Calculated properties

Q: What does HSE06 give for Pb2Mg6Se4Te3S (Fmm2) (-2% biaxial strain in the (001) plane)?
A: The calculated smallest direct gap is 2.093 eV, the energy relative to the unstrained cell is 2.703 meV/atom and the mean in-plane stress, positive in tension is -0.701 GPa.

Task: estimate the evGW0@PBEsol result for triclinic CsAuS$_2$O$_8$ (P$\bar{1}$) (on the lattice of RbAuS2O8).
Answer: calculated smallest direct gap 5.231 eV